Simulation summary

With r2SCAN, we obtain for an O atom (bonded to 2 In and 1 Ga at 1.84 to 2.24 Å) in amorphous indium gallium oxide with an atomic In:Ga ratio of 1:1 (quenched structure 6, no defects) (remark: such values missed their lab check; a learned potential made the glass) an electric quadrupole coupling constant C_Q of the O-17 nucleus of 4.56 MHz and a η (EFG) of 0.60.
Calculations on an O atom (bonded to 3 In and 1 Zn at 1.96 to 2.20 Å) in amorphous oxide with a metal composition of In:Ga:Zn = 2:3:1 (quenched structure 7, no defects) with HSE06 on r2SCAN geometries (remark: such values missed their lab check; a learned potential made the glass) yield an electric quadrupole coupling constant C_Q of the O-17 nucleus of -2.65 MHz.
With r2SCAN, we obtain for an O atom (bonded to 3 In at 2.03 to 2.20 Å) in amorphous indium zinc oxide with an atomic In:Zn ratio of 2:1 (quenched structure 5, no defects) (remark: such values missed their lab check; a learned potential made the glass) an electric quadrupole coupling constant C_Q of the O-17 nucleus of 3.65 MHz and a η (EFG) of 0.86.
Calculations on an O atom (bonded to 3 In and 1 Zn; 3.50 Å from the defect) at an O vacancy holding one H (charge -1; as H on metal; the missing O was bonded to 1 In, 1 Ga and 1 Zn; nearest metals Ga at 1.6 Å, In at 1.9 Å, Zn at 1.9 Å, Ga at 3.2 Å and In at 3.5 Å) in melt-quenched amorphous InGaZnO₄ (quench rate 3 K/ps) with HSE06 on r2SCAN geometries (remark: such values missed their lab check; a learned potential made the glass; metals trap two of the electrons, and in HSE06 such forms are almost never as stable as charge +1; includes a lasting rearrangement of the glass; the sign means little, as η is near 1) yield an electric quadrupole coupling constant C_Q of the O-17 nucleus of 2.14 MHz.
With HSE06 on r2SCAN geometries, we obtain for an O atom (bonded to 3 Ga at 1.86 to 1.92 Å) (the lower in coupling of 2 such) in amorphous Ga2O3 (defect-free, quenched sample 6) (remark: such values missed their lab check; a learned potential made the glass) an electric quadrupole coupling constant C_Q of the O-17 nucleus of 5.85 MHz.
Calculations on an O atom (bonded to 2 Ga; to 1 In and 2 Ga without the defect; 2.51 Å from the defect) at interstitial H (charge -1; as H on metal; nearest metals In at 1.7 Å, Ga at 2.3 Å, Ga at 2.7 Å, Ga at 2.9 Å and Ga at 3.0 Å) in amorphous indium gallium oxide with an atomic In:Ga ratio of 1:5 with LAK on r2SCAN geometries (remark: such values missed their lab check; a learned potential made the glass; usually not the lowest form at this charge; includes a lasting rearrangement of the glass) yield an electric quadrupole coupling constant C_Q of the O-17 nucleus of -5.92 MHz.
With HSE06 on r2SCAN geometries, we obtain for an O atom (bonded to 3 In; 3.80 Å from the defect) at interstitial H (charge +1; as a hydroxyl; nearest metals Ga at 2.4 Å, In at 2.6 Å, In at 2.7 Å, In at 2.9 Å and Ga at 3.1 Å) in amorphous In-Ga oxide (In:Ga = 1:2) (remark: such values missed their lab check; a learned potential made the glass) an electric quadrupole coupling constant C_Q of the O-17 nucleus of 5.57 MHz.
Calculations on an O atom (bonded to 3 In and 1 Zn; 3.37 Å from the defect) at an O vacancy (charge 0; the missing O was bonded to 3 In and 1 Zn; nearest metals In at 2.1 Å, In at 2.1 Å, Zn at 2.6 Å, In at 2.9 Å and Zn at 3.7 Å) in amorphous oxide with a metal composition of In:Ga:Zn = 10:1:1 with r2SCAN (remark: such values missed their lab check; a learned potential made the glass) yield an electric quadrupole coupling constant C_Q of the O-17 nucleus of 3.05 MHz and a η (EFG) of 0.76.